compound	space group	theory	magnetic moment per atom [Bohr magnetons per atom]
Ru₃Cu₂Ag	P3m1	WC	0.1
TiAu₃	R3̄m	PBEsol	0.4